First-principles data

r²SCAN gives PPt2Zr6 in P-62m a partial DOS of Zr 4d states at EF per eV and Zr atom of 0.99, a partial DOS of Pt 5d states at EF per eV and Pt atom of 0.27 and a partial DOS of P 3p states at EF per eV and P atom of 0.088.

r²SCAN+rVV10 predicts that Cs3Au2I7 in I4/mmm has a partial DOS of Au 5d states at EF per eV and Au atom of 0.21 and a partial DOS of I 5p states at EF per eV and I atom of 0.17.